Formula  Symmetry  Functional  ΔE_hull [meV/atom]  D_calc [g/cm^3]  Formation energy with SOC [eV atom⁻¹]
Lu1 Mo1 O6 Ra2  No. 71  r²SCAN+U  0.0  9.09  -3.022